First-principles data

rev-vdW-DF2 predicts that Zn(C<sub>2</sub>H<sub>5</sub>)<sub>2</sub>(ads) on C<sub>2</sub>H<sub>5</sub>-precovered Rh(111) with a C<sub>2</sub>H<sub>5</sub> areal density of 5.0 × 10^14 cm⁻² (simulation cell of 1.01 nm² in the surface plane) (remark: an adsorbed state may be short-lived; only a state on top of the layer, and a chemisorbed one may have been missed) has a net atoms-in-molecules (AIM) charge of the adsorbate of 0.00 e, a work function change upon adsorption, ΔΦ of 0.09 eV and a highest unscaled harmonic adsorbate frequency ω<sub>max</sub> of 2991 1/cm. rev-vdW-DF2 gives Ru(EtCp)2 adsorbed on Ru(10-15) precovered with 11.8 H per nm² (simulation cell of 1.69 nm² in the surface plane) (remark: an adsorbate's ring lies on the surface, and has nearly left its metal; an adsorbed state may be short-lived) a net atoms-in-molecules (AIM) charge of the adsorbate of -0.39 e, a work function change upon adsorption, ΔΦ of -1.42 eV and a highest unscaled harmonic adsorbate frequency ω<sub>max</sub> of 3143 1/cm.